Simulation summary

| Compound | Symmetry | System | Method | Result |
|---|---|---|---|---|
| ZrTi2Se6 | - | atomically thin sheet | GGA-PBEsol | ⟨dNN⟩ 2.549 Å; out-of-plane distance between the outermost atoms 3.210 Å; unit-cell edge length a 3.563 Å; length of lattice vector b 18.46 Å; mean bond length between the Ti site and its 6 nearest neighbours 2.549 Å |
| tetragonal Cr2YKO6 | P4/mmm | lattice fixed to that of RbYCr2O6 | GGA-PBE | ⟨dNN⟩ 2.053 Å; mean bond length between the K site and its 12 nearest neighbours 2.823 Å |
| tetragonal Ga2Zr3 | P4/mbm | strained +1.5% in shear between [100] and [001] | r²SCAN | ⟨dNN⟩ 2.708 Å; shortest Zr nearest-neighbour distance 2.771 Å; longest center-to-vertex distance in the Zr coordination polyhedron 3.706 Å |
| monoclinic ZnNa2Se2 | P21/c | lattice fixed to that of Na2ZnS2 | GGA-PBE | ⟨dNN⟩ 2.559 Å; mean distance between the Se site and its first-shell neighbors 2.466 Å |
| monoclinic Zr3Hf3Si2O16 | C2 | lattice fixed to that of Hf3Zr3Ti2O16 | GGA-PBE | ⟨dNN⟩ 1.911 Å; mean bond length between the Si site and its 4 nearest neighbours 1.695 Å |
| rhombohedral CoNiO2 | R-3m | lattice fixed to that of PdCoO2 | GGA-PBEsol | ⟨dNN⟩ 1.909 Å; mean bond length between the Ni site and its 2 nearest neighbours 1.903 Å |
| orthorhombic InOF | Fddd | strained +2.25% in shear between [100] and [010] | GGA-PBEsol | ⟨dNN⟩ 2.141 Å; shortest F nearest-neighbour distance 2.132 Å; longest center-to-vertex distance in the F coordination polyhedron 2.143 Å |
| trigonal ZnPbI4 | P3m1 | ε_biax = +2.4% in the (0001) plane, all other strains zero | PBE+D3(BJ) | ⟨dNN⟩ 3.073 Å; shortest Pb nearest-neighbour distance 3.214 Å; longest center-to-vertex distance in the Pb coordination polyhedron 3.214 Å |